Simulation summary

We ran DFT-r2SCAN on Y2PdSb2 (P63mc) and found that its compression modulus is 79 GPa. When YTe₅ (Cmcm, #63) is calculated with r2SCAN+D4, the compression modulus is 19 GPa. We ran DFT-r2SCAN on HgBeS₂ (I4̄2d, #122) and found that its compression modulus is 76 GPa. We ran DFT-r2SCAN on gadolinium indate (P6₃cm, #185) and found that its compression modulus is 154 GPa. When Cd₄B₆O₁₃ (I4̄3m, #217) is calculated with r2SCAN+rVV10, the compression modulus is 190 GPa. We ran r2SCAN+rVV10 on CoTaTe5 (Cmcm) and found that its compression modulus is 42 GPa. When AgHg₆F₁₂ (R3̄, #148) is calculated with DFT-r2SCAN, the compression modulus is 77 GPa. We ran DFT-r2SCAN on LiSc₄Se₅S (C2/m, #12) and found that its compression modulus is 63 GPa.